Computed values

Crystal  Symmetry  Case  Functional  Remark  Defect formation energy [eV]
Pd$_3$AuP$_8$  No. 148  neutral Au-on-Pd antisite defect (Au$_{\mathrm{Pd}}$), 24-atom supercell, referenced to the pure elements  BEEF-vdW  doubtful: it includes the strain energy of another functional's geometry  1.54